Relaxed structures from a DFT study of Cd on B's site at the As core of the 90° Shockley partial in BAs (F-43m)

They can include metastable forms and reference structures, such as a clean host or a free molecule. Learned potentials proposed many of the starting structures, and made any amorphous part.

The defect in the dipole's cell (As288B287Cd, charge +1), relaxed in r2SCAN:
576
Lattice="16.5858 -16.6472 0.0114 18.557 16.6472 -0.0169 0 0 13.5337" pbc="T T T"
As 17.327 -14.201 0.021
B 19.242 -13.496 0.022
As 13.298 -11.419 0.01
As 19.15 -11.424 0.015
B 15.247 -10.728 0.013
B 21.069 -10.71 0.01
As 9.288 -8.652 0.008
As 21.035 -8.657 0.009
As 15.206 -8.644 0.011
B 17.161 -7.965 0.011
As 17.175 -5.887 0.011
As 22.976 -5.934 0.003
B 24.923 -5.284 0.015
B 7.258 -5.163 0.007
B 13.264 -5.166 0.007
B 19.135 -5.21 0.01
As 24.948 -3.241 0.021
As 7.19 -3.07 0.001
As 13.34 -3.079 0.008
As 19.213 -3.134 0.009
B 26.907 -2.65 0.039
B 21.18 -2.466 0.004
B 3.215 -2.426 0.023
B 15.351 -2.413 0.011
As 15.57 -0.338 0.023
B 17.551 0.349 0.007
B 0.989 0.357 0.033
As 17.798 2.422 0.011
As 23.78 2.352 0.001
As 30.019 2.412 -0.001
As 6.489 2.488 0.006
As 12.069 2.551 0.022
B 19.789 3.113 0.01
B 25.873 3.087 -0.002
B 31.954 3.144 -0.005
B 14.005 3.173 0.011
As 14.084 5.225 0.01
As 19.898 5.191 0.008
B 16.026 5.9 0.007
B 21.881 5.874 0.011
B 27.858 5.88 -0.007
As 10.251 7.973 -0.006
As 16.058 7.962 0.007
As 21.911 7.964 0.006
B 12.192 8.633 0.017
B 17.998 8.659 0.004
B 23.877 8.664 0.007
As 12.177 10.677 0.032
As 17.977 10.733 0.001
As 23.859 10.761 0.002
B 14.1 11.375 -0.005
B 19.915 11.434 0.001
As 19.836 13.512 0.001
B 15.933 14.184 -0.009
As 27.165 -0.663 0.111
As 2.987 -0.335 0.065
B 6.74 0.394 0.077
B 11.605 0.567 0.293
B 9.949 0.562 0.99
As 29.428 -0.543 1.499
As 9.325 2.54 1.529
B 10.28 -5.116 1.65
As 10.303 -2.997 1.59
B 7.364 5.959 1.645
As 14.406 -14.205 1.706
B 16.335 -13.499 1.711
As 16.234 -11.425 1.706
As 22.038 -11.4 1.693
B 12.298 -10.711 1.702
B 18.17 -10.736 1.706
As 18.129 -8.665 1.703
As 23.929 -8.656 1.68
As 12.261 -8.623 1.696
B 8.294 -7.951 1.706
B 20.067 -7.98 1.702
B 25.874 -8.009 1.697
B 14.225 -7.942 1.705
As 25.865 -5.978 1.708
As 14.236 -5.855 1.705
As 20.074 -5.923 1.702
As 8.291 -5.827 1.695
B 22.012 -5.263 1.699
B 16.213 -5.187 1.706
As 22.067 -3.216 1.701
As 4.242 -3.098 1.716
As 16.292 -3.108 1.709
B 23.994 -2.583 1.711
B 29.68 -2.563 1.689
B 6.199 -2.362 1.727
B 12.382 -2.351 1.683
B 18.277 -2.43 1.703
As 24.027 -0.556 1.685
As 18.47 -0.354 1.697
B 20.465 0.332 1.676
B 14.691 0.363 1.728
B 33.223 0.353 1.681
As 14.905 2.44 1.703
As 20.751 2.403 1.694
As 3.638 2.455 1.707
As 26.948 2.713 1.719
B 16.867 3.122 1.703
B 22.793 3.067 1.696
B 28.982 3.148 1.686
B 5.519 3.192 1.688
B 11.18 3.297 1.684
As 16.972 5.197 1.698
As 22.869 5.164 1.698
As 28.901 5.229 1.687
As 11.206 5.304 1.692
B 24.868 5.844 1.71
B 13.146 5.927 1.698
B 18.934 5.888 1.698
As 13.16 7.967 1.704
As 18.971 7.967 1.696
As 24.881 7.966 1.699
B 15.092 8.653 1.697
B 20.929 8.663 1.696
As 15.069 10.713 1.695
As 20.911 10.749 1.694
B 16.992 11.42 1.691
B 22.864 11.461 1.694
As 16.911 13.492 1.684
B 18.826 14.202 1.689
As 18.61 16.295 1.694
B 27.791 -5.302 1.756
As 27.767 -3.257 1.8
As 12.728 -0.278 1.767
B 3.963 0.377 1.767
As 6.029 -0.265 1.865
Cd 26.255 0.451 2.076
As 9.847 -0.231 3.024
B 8.352 3.271 3.25
B 9.398 -2.296 3.291
As 32.254 -0.374 3.334
B 30.196 0.321 3.289
As 8.33 5.295 3.316
As 17.33 -14.201 3.402
B 19.242 -13.493 3.406
As 13.289 -11.429 3.394
As 19.148 -11.427 3.398
B 15.241 -10.736 3.399
B 21.07 -10.728 3.393
As 9.286 -8.656 3.4
As 15.203 -8.651 3.395
As 21.031 -8.673 3.391
B 17.159 -7.97 3.396
B 22.964 -7.997 3.38
B 11.257 -7.933 3.386
As 22.958 -5.96 3.391
As 17.174 -5.892 3.396
As 11.259 -5.818 3.37
B 24.901 -5.336 3.4
B 13.253 -5.151 3.398
B 19.131 -5.213 3.395
B 7.308 -5.104 3.396
As 24.894 -3.319 3.414
As 30.625 -3.202 3.398
As 13.308 -3.056 3.407
As 19.208 -3.139 3.395
As 7.296 -2.967 3.39
B 21.167 -2.468 3.394
B 3.197 -2.43 3.398
B 15.335 -2.407 3.406
As 21.31 -0.382 3.396
As 2.968 -0.338 3.412
As 15.549 -0.332 3.442
B 17.553 0.349 3.414
B 23.256 0.263 3.37
B 0.993 0.358 3.388
B 11.787 0.395 3.443
As 23.742 2.344 3.403
As 17.802 2.423 3.394
As 29.974 2.414 3.368
As 12.032 2.482 3.372
As 6.467 2.554 3.393
B 13.98 3.138 3.392
B 19.795 3.111 3.387
B 31.933 3.129 3.378
As 14.07 5.206 3.388
As 19.902 5.193 3.387
B 16.019 5.887 3.388
B 21.887 5.877 3.387
B 27.857 5.873 3.394
B 10.253 5.96 3.377
As 10.251 7.987 3.387
As 16.052 7.954 3.386
As 21.919 7.973 3.385
B 12.195 8.632 3.397
B 17.994 8.653 3.386
B 23.892 8.682 3.389
As 12.184 10.669 3.416
As 17.972 10.728 3.382
As 23.887 10.793 3.382
B 14.097 11.385 3.391
B 19.91 11.429 3.382
As 19.825 13.506 3.377
B 15.927 14.186 3.371
B 25.88 3.079 3.465
As 25.846 5.181 3.454
B 26.792 -2.632 3.579
B 6.921 0.56 3.687
As 26.438 -0.703 4.191
B 8.566 0.553 4.398
As 9.194 2.52 4.929
As 10.29 -2.997 5.04
As 24.145 -0.6 4.987
B 33.215 0.348 5.037
B 7.371 5.946 5.033
As 14.396 -14.211 5.086
B 16.329 -13.505 5.093
As 16.232 -11.429 5.091
As 22.036 -11.392 5.092
B 12.284 -10.739 5.088
B 18.169 -10.738 5.091
As 18.128 -8.667 5.089
As 23.933 -8.661 5.068
As 12.252 -8.642 5.079
B 8.289 -7.952 5.092
B 14.219 -7.954 5.086
B 20.067 -7.982 5.085
B 25.873 -8.002 5.09
As 25.871 -5.973 5.101
As 14.234 -5.866 5.084
As 20.074 -5.923 5.087
As 8.29 -5.832 5.086
B 22.013 -5.264 5.084
B 27.817 -5.345 5.137
B 16.212 -5.194 5.088
B 10.273 -5.117 5.066
As 22.05 -3.219 5.092
As 4.222 -3.116 5.082
As 16.296 -3.116 5.09
B 23.975 -2.615 5.097
B 29.654 -2.517 5.086
B 6.16 -2.365 5.08
B 18.279 -2.431 5.089
B 12.334 -2.346 5.12
As 18.472 -0.353 5.102
As 29.464 -0.416 5.052
B 20.438 0.339 5.09
B 3.846 0.373 5.117
B 14.573 0.369 5.147
As 14.889 2.438 5.091
As 20.735 2.411 5.083
As 3.635 2.462 5.087
B 16.862 3.118 5.084
B 22.766 3.089 5.076
B 28.964 3.098 5.097
B 5.523 3.211 5.09
B 11.131 3.172 5.059
As 11.18 5.232 5.062
As 16.97 5.195 5.08
As 22.856 5.181 5.083
As 28.883 5.189 5.082
B 13.126 5.892 5.079
B 18.934 5.884 5.079
B 24.843 5.893 5.111
As 13.151 7.944 5.084
As 18.97 7.963 5.076
As 24.87 7.989 5.092
B 15.088 8.634 5.076
B 20.927 8.656 5.077
As 15.073 10.693 5.073
As 20.907 10.741 5.073
B 16.992 11.416 5.071
B 22.857 11.449 5.073
As 16.917 13.492 5.064
B 18.834 14.202 5.068
As 18.626 16.295 5.054
As 27.804 -3.325 5.184
As 5.796 -0.283 5.169
As 12.496 -0.257 5.241
As 27.002 2.356 5.179
B 27.549 0.308 5.467
As 8.67 -0.262 6.403
B 9.139 -2.326 6.666
As 21.398 -0.382 6.747
As 32.359 -0.375 6.743
B 23.436 0.291 6.726
B 30.417 0.294 6.714
As 23.752 2.365 6.747
B 8.348 3.249 6.66
As 8.322 5.277 6.718
As 17.331 -14.202 6.786
B 19.245 -13.496 6.788
As 13.287 -11.437 6.781
As 19.153 -11.423 6.782
B 15.239 -10.736 6.784
B 21.071 -10.707 6.778
As 9.281 -8.668 6.782
As 15.201 -8.652 6.78
As 21.038 -8.654 6.777
B 11.254 -7.955 6.768
B 17.158 -7.967 6.781
B 22.977 -7.973 6.763
As 17.173 -5.889 6.781
As 22.984 -5.925 6.774
As 11.269 -5.846 6.75
B 24.933 -5.272 6.791
B 7.257 -5.162 6.776
B 13.259 -5.171 6.776
B 19.134 -5.208 6.78
As 24.964 -3.218 6.805
As 30.644 -3.23 6.761
As 7.189 -3.07 6.768
As 13.337 -3.082 6.777
As 19.21 -3.132 6.784
B 21.176 -2.459 6.779
B 3.215 -2.425 6.787
B 15.348 -2.415 6.78
As 2.989 -0.335 6.825
As 15.565 -0.339 6.794
B 17.545 0.349 6.781
B 0.992 0.357 6.79
B 6.74 0.394 6.843
As 17.796 2.423 6.778
As 30.004 2.375 6.778
As 6.49 2.487 6.772
As 12.068 2.55 6.788
B 25.826 3.024 6.798
B 19.788 3.115 6.775
B 31.944 3.129 6.775
B 14.005 3.172 6.776
As 25.846 5.147 6.782
As 14.084 5.223 6.773
As 19.895 5.193 6.774
B 10.252 5.934 6.753
B 16.026 5.899 6.771
B 21.878 5.873 6.776
B 27.84 5.854 6.77
As 10.253 7.966 6.761
As 16.058 7.961 6.77
As 21.909 7.964 6.773
B 12.199 8.613 6.784
B 17.999 8.658 6.768
B 23.874 8.671 6.78
As 12.191 10.648 6.802
As 17.978 10.732 6.764
As 23.857 10.765 6.771
B 14.108 11.364 6.762
B 19.916 11.433 6.765
As 19.836 13.511 6.763
B 15.944 14.176 6.756
B 26.917 -2.595 6.892
B 11.603 0.567 7.059
As 27.266 -0.595 7.264
B 9.948 0.562 7.756
As 29.522 -0.564 8.337
As 9.325 2.538 8.295
As 23.932 -8.658 8.447
B 10.277 -5.118 8.416
As 10.302 -2.999 8.357
B 20.469 0.336 8.449
B 33.253 0.349 8.438
B 7.365 5.957 8.412
As 16.924 13.486 8.449
As 14.418 -14.21 8.471
B 16.342 -13.498 8.476
As 16.239 -11.424 8.473
As 22.04 -11.4 8.46
B 12.258 -10.777 8.471
B 18.174 -10.73 8.472
As 12.236 -8.663 8.464
As 18.136 -8.658 8.47
B 8.29 -7.954 8.473
B 14.209 -7.965 8.472
B 20.077 -7.966 8.469
B 25.876 -8.016 8.463
As 25.874 -5.987 8.474
As 14.226 -5.87 8.473
As 20.091 -5.901 8.469
As 8.289 -5.829 8.462
B 27.811 -5.347 8.517
B 16.206 -5.194 8.474
B 22.041 -5.226 8.466
As 22.104 -3.158 8.469
As 4.239 -3.095 8.482
As 16.287 -3.112 8.478
B 29.714 -2.598 8.469
B 24.058 -2.502 8.486
B 6.198 -2.361 8.493
B 12.379 -2.352 8.451
B 18.272 -2.43 8.474
As 18.469 -0.354 8.468
As 24.224 -0.417 8.458
As 12.724 -0.279 8.534
B 3.963 0.377 8.532
B 14.685 0.364 8.496
As 26.737 2.316 8.537
As 14.903 2.441 8.47
As 20.746 2.408 8.462
As 3.64 2.455 8.473
B 28.878 2.981 8.465
B 16.866 3.124 8.471
B 22.785 3.072 8.464
B 5.52 3.192 8.454
B 11.18 3.294 8.451
As 28.83 5.125 8.458
As 16.971 5.198 8.465
As 22.863 5.167 8.465
As 11.208 5.3 8.459
B 24.861 5.844 8.481
B 13.149 5.918 8.465
B 18.932 5.889 8.465
As 13.167 7.952 8.47
As 18.969 7.968 8.462
As 24.877 7.967 8.467
B 15.096 8.646 8.463
B 20.927 8.663 8.462
As 15.079 10.704 8.461
As 20.91 10.749 8.46
B 16.999 11.415 8.457
B 22.861 11.467 8.461
B 18.835 14.2 8.453
As 18.628 16.294 8.454
As 27.81 -3.321 8.565
As 6.028 -0.265 8.631
B 26.174 0.279 8.704
As 9.845 -0.231 9.791
B 8.351 3.269 10.017
B 22.969 -7.99 10.144
As 11.255 -5.825 10.134
B 9.396 -2.295 10.057
As 21.349 -0.374 10.148
As 32.317 -0.376 10.1
B 23.311 0.294 10.135
B 30.314 0.313 10.064
As 29.988 2.387 10.131
As 12.031 2.482 10.14
B 31.94 3.126 10.136
As 8.331 5.292 10.083
B 10.254 5.956 10.143
As 23.884 10.798 10.146
As 19.828 13.506 10.146
B 15.949 14.179 10.14
As 17.336 -14.2 10.168
B 19.246 -13.491 10.171
As 13.288 -11.439 10.159
As 19.152 -11.424 10.164
B 15.24 -10.737 10.161
B 21.073 -10.724 10.158
As 9.28 -8.67 10.16
As 15.203 -8.654 10.161
As 21.036 -8.667 10.157
B 17.16 -7.968 10.161
B 11.249 -7.945 10.15
As 17.177 -5.89 10.161
As 22.97 -5.949 10.154
B 24.912 -5.327 10.157
B 13.248 -5.156 10.164
B 19.137 -5.206 10.16
B 7.306 -5.101 10.162
As 24.925 -3.305 10.166
As 30.655 -3.221 10.171
As 13.305 -3.059 10.173
As 19.217 -3.132 10.159
As 7.294 -2.966 10.157
B 21.18 -2.451 10.158
B 3.198 -2.429 10.166
B 15.331 -2.407 10.173
As 2.971 -0.337 10.18
As 15.544 -0.332 10.208
B 0.998 0.359 10.156
B 11.784 0.395 10.21
B 17.547 0.35 10.178
As 17.801 2.424 10.162
As 23.724 2.359 10.188
As 6.467 2.554 10.16
B 25.823 3.019 10.238
B 13.98 3.137 10.16
B 19.796 3.114 10.158
As 25.845 5.142 10.193
As 14.071 5.204 10.158
As 19.9 5.195 10.155
B 27.842 5.849 10.156
B 16.019 5.886 10.157
B 21.884 5.877 10.156
As 10.254 7.981 10.153
As 16.053 7.953 10.155
As 21.918 7.974 10.152
B 12.203 8.613 10.162
B 17.994 8.653 10.155
B 23.888 8.691 10.15
As 12.199 10.641 10.177
As 17.974 10.727 10.151
B 14.11 11.369 10.16
B 19.911 11.428 10.151
B 26.833 -2.622 10.255
As 26.539 -0.614 10.516
B 6.918 0.559 10.455
B 8.564 0.552 11.165
As 24.232 -0.563 11.736
As 9.193 2.519 11.696
As 14.405 -14.208 11.849
B 12.288 -10.737 11.849
As 23.934 -8.661 11.832
As 12.254 -8.64 11.842
B 20.072 -7.976 11.849
As 14.235 -5.865 11.849
As 8.29 -5.831 11.848
B 22.025 -5.25 11.845
B 10.272 -5.116 11.83
As 22.076 -3.198 11.847
As 10.29 -2.996 11.805
B 24.016 -2.584 11.842
B 29.665 -2.514 11.838
B 6.159 -2.365 11.848
As 29.531 -0.407 11.769
B 20.445 0.339 11.835
B 33.236 0.351 11.813
B 28.971 3.099 11.844
B 11.131 3.172 11.827
As 11.18 5.232 11.831
As 16.97 5.195 11.85
As 28.887 5.19 11.839
B 7.371 5.946 11.798
B 18.934 5.885 11.848
B 24.844 5.897 11.848
As 18.97 7.964 11.846
As 24.87 7.991 11.84
B 15.089 8.633 11.848
B 20.927 8.656 11.846
As 15.075 10.69 11.847
As 20.907 10.742 11.841
B 16.994 11.416 11.843
B 22.857 11.449 11.84
As 16.922 13.492 11.838
B 18.838 14.201 11.84
As 18.636 16.297 11.829
B 16.336 -13.502 11.856
As 16.236 -11.426 11.855
As 22.036 -11.392 11.858
B 18.172 -10.735 11.855
As 18.132 -8.662 11.853
B 14.221 -7.953 11.85
B 25.874 -8.002 11.852
B 8.289 -7.95 11.851
As 25.872 -5.973 11.858
As 20.082 -5.915 11.85
B 27.818 -5.345 11.868
B 16.214 -5.193 11.852
As 27.81 -3.327 11.89
As 4.221 -3.115 11.851
As 16.298 -3.114 11.853
B 18.282 -2.429 11.851
B 12.334 -2.346 11.885
As 18.476 -0.353 11.854
As 5.795 -0.283 11.938
B 27.608 0.292 11.933
B 3.844 0.373 11.887
B 14.571 0.37 11.914
As 27.01 2.348 11.899
As 14.889 2.439 11.859
As 20.739 2.412 11.855
As 3.635 2.462 11.855
B 16.862 3.119 11.852
B 22.77 3.088 11.867
B 5.523 3.211 11.857
As 22.858 5.181 11.853
B 13.126 5.893 11.85
As 13.151 7.944 11.857
As 12.495 -0.256 12.008
As 8.67 -0.262 13.171
B 9.14 -2.327 13.432
B 8.348 3.251 13.427
B 22.973 -7.979 13.527
B 11.262 -7.942 13.531
As 11.272 -5.837 13.514
As 30.628 -3.218 13.528
As 21.386 -0.387 13.489
As 32.348 -0.365 13.51
B 23.407 0.271 13.488
B 30.405 0.32 13.468
As 25.849 5.186 13.511
As 8.322 5.28 13.485
B 10.252 5.939 13.52
